{"formula": "wurtzite AlN", "sg": "P63mc", "case": "Cr on Al's site, charge 0, spin 3/2, about Cs symmetry, nucleus: Al with 4 N at 1.89 to 1.90 Å, 3.13 Å from the atom with the most spin", "xc": "HSE06", "remark": "the isotropic part lacks core polarization", "²⁷Al principal hyperfine constant Aii (smallest in magnitude) [MHz]": 3.25, "intermediate-magnitude principal component of A(²⁷Al) [MHz]": 3.46, "aluminum-27 A-tensor principal value with the largest magnitude [MHz]": 5.43}